{"compound": "N2H4 adsorbed on bare NiSi(010), in the setting Pnma, whose b is the shortest axis", "system": "coverage 0.89 per nm², intact", "method": "r2SCAN+rVV10", "remark": "not checked against measurements; the thin slab distorts; the surface is metastable, as it has a lower form; at best metastable, as a reacted form is lower in r2SCAN+rVV10", "energy of adsorption, negative when adsorption is favorable [eV]": -1.61}
{"compound": "baddeleyite-type hafnium dioxide", "system": "hydrogen–hydrogen defect pair (H_i–H_i), net spin 0 μB at charge 0 and 1 μB at charge -1", "method": "HISS", "remark": "one charge is never the lowest (negative U); the host also self-traps holes; such values missed their lab check", "E_em^vert (h⁺ capture, initial q = -1) [eV]": 4.62}
{"compound": "an isolated pair of neutral Ge and Lu atoms", "system": "lowest electronic state found, head-on collision, by centre-of-mass energy", "method": "scalar-relativistic Hartree-Fock", "remark": "not checked against measurements", "closest-approach distance at 1000 eV [Å]": 0.660, "closest-approach distance at 3000 eV [Å]": 0.4834}
{"compound": "low-density amorphous InGaZnO4 (5.53 g/cm³)", "system": "In atom (with a share of the trapped electrons; neighbours O at 2.22, 2.28, 2.34, 2.40 and 2.43 Å; nearest metal In at 3.03 Å; 2.95 Å from the defect) at interstitial H (charge -1; as a hydroxyl; nearest metals In at 2.6 Å, In at 2.7 Å, In at 2.9 Å, Ga at 3.1 Å and In at 3.3 Å)", "method": "r2SCAN ΔSCF", "remark": "not checked against measurements; a learned potential made the glass; metals trap two of the electrons, and in HSE06 such forms are almost never as stable as charge +1; without the cell's charged background, about 0.2 eV higher per unit of positive charge", "E_B(In 3d) − ⟨E_B(In 3d, defect-free film)⟩ [eV]": -0.39}
{"compound": "clean (100) surface of TiN", "system": "C atom (in C9H24HfN3; bonded to 2 H, N and C; one of 3 alike) of the adsorbed product of the step Hf(NEtMe)4 → Hf(NEtMe)3* + NEtMe*, coverage 0.86 per nm²", "method": "PBEsol ΔSCF on r2SCAN+rVV10 geometries", "remark": "not checked against measurements; the product may have lower forms; the hole is probably overscreened in this small cell", "core-level C 1s binding-energy shift (relative to C bonded to 2 H, N and C in gaseous Hf(NEtMe)4, after adding the adsorbate-free surface's work function) [eV]": -1.38}
{"compound": "gaseous TaCl5(NMe3)", "system": "name: pentachloro(trimethylamine)tantalum", "method": "ωB97X-D3(BJ)", "length of the shortest bond between central Ta and ligand Cl [Å]": 2.271, "maximum centre-to-ligand Ta–Cl distance [Å]": 2.332, "Ta–N separation [Å]": 2.461, "smallest angle subtended at tantalum by two bonded chlorine atoms [degrees]": 88, "maximum Cl-Ta-Cl angle [degrees]": 171, "smallest angle subtended at tantalum by its chlorine and nitrogen neighbours [degrees]": 82}
{"compound": "free-standing (001) slab of polar orthorhombic (Pca21) Hf0.5Zr0.5O2 with 6 cation layers", "system": "polar axis c, Hf and Zr in alternate planes, with 3 H2O taken up on each face per 26 Å² cell, faces named by its polarization as cut", "method": "one-shot HSE06 on r2SCAN+rVV10 orbitals and geometries", "remark": "the same calculation in r2SCAN+rVV10 missed its lab check; the film left that phase as it relaxed, and what it became depends on the search; rough, as the bare film leaves this phase", "ΔE per adsorbed H2O with respect to the clean film (negative when adsorption is favored) [eV]": -0.862}
{"compound": "adsorbed SiH2N(CH3)2 on Si–Ti-terminated C54-TiSi2(131) (lattice constants ordered a < b < c)", "method": "rev-vdW-DF2", "nearest surface Ti distance from adsorbate N [Å]": 2.22, "shortest Si(adsorbate)–Si(surface) bond length [Å]": 2.51, "nearest surface Ti distance from adsorbate Si [Å]": 2.73, "nearest surface Ti distance from adsorbate H [Å]": 1.92, "r(C–N) within the adsorbate [Å]": 1.48, "r(N–Si) within the adsorbate [Å]": 1.88}
{"compound": "V–Pt pair (neutral atoms, isolated)", "system": "lowest electronic state found", "method": "scalar-relativistic r2SCAN", "HOMO eigenvalue at an interatomic distance of 0.7 Å [eV]": -4.20, "HOMO eigenvalue at an interatomic distance of 0.8 Å [eV]": -3.77, "HOMO eigenvalue at an interatomic distance of 0.9 Å [eV]": -3.83, "HOMO eigenvalue at an interatomic distance of 1 Å [eV]": -4.12, "HOMO eigenvalue at an interatomic distance of 1.1 Å [eV]": -4.08, "HOMO eigenvalue at an interatomic distance of 1.2 Å [eV]": -3.47}
{"compound": "amorphous In-Ga-Zn oxide (In:Ga:Zn = 1:1:2)", "system": "Zn atom (bonded to 3 O; to 4 O without the defect; 3.17 Å from the defect) at interstitial H (charge -1; as a hydroxyl; nearest metals Zn at 2.5 Å, Zn at 2.5 Å, Zn at 2.6 Å, Ga at 2.7 Å and In at 2.8 Å)", "method": "DFT-r2SCAN", "remark": "such values missed their lab check; a learned potential made the glass; metals trap two of the electrons, and in HSE06 such forms are almost never as stable as charge +1; includes a lasting rearrangement of the glass", "⁶⁷Zn quadrupolar coupling constant C_Q [MHz]": -19.3, "asymmetry parameter η of the electric field gradient tensor": 0.20}
{"compound": "an adlayer of EtCp on Ir(211)", "system": "1.09 nm² cell", "method": "RPBE//rev-vdW-DF2", "remark": "not checked against measurements; a forced packing, past saturation", "average formation energy per adsorbate with respect to CH4 and H2 gases, 3.7 adsorbates/nm² [eV]": 8.17}
{"compound": "amorphous Al2O3 with 7.2 OH per nm²", "system": "reaction O-H* + AlMe2(OiPr) → O-AlMe(OiPr)* + CH4 (AlMe2(OiPr) = isopropoxodimethylaluminium) at a full inhibitor layer of acetylacetone (enol) (bound by Hacac + OH* → C5H7O2* + H2O; 3.6 per nm²), 1.11 nm² cell, gas at 10 Pa", "method": "transition-state theory on rev-vdW-DF2//r2SCAN+rVV10", "remark": "not checked against measurements; one patch of a glass that a learned potential made; the slab has a lower form; with estimated vibrations", "log10 of the net rate per site in s⁻¹ at 150 °C, ignoring competing reactions": -6.7, "log10 of the net rate per site in s⁻¹ at 250 °C, ignoring competing reactions": -6.2, "log10 of the net rate per site in s⁻¹ at 350 °C, ignoring competing reactions": -5.9}